Computed values

2D α-In2Se3-like GaInS2Se with the bottom-to-top atomic sequence S-Ga-Se-In-S, initialized polar with the tetrahedrally coordinated metal underneath the octahedrally coordinated one, then relaxed / r2SCAN+rVV10 (remark: not checked against measurements; another form is lower than the polar one) / Ga–Se bond distance, Ga coordination number 4 2.31 Å / Ga–S bond distance, Ga coordination number 4 2.39 Å / In–S bond distance, In coordination number 6 2.52 Å / In–Se bond distance, In coordination number 6 2.81 Å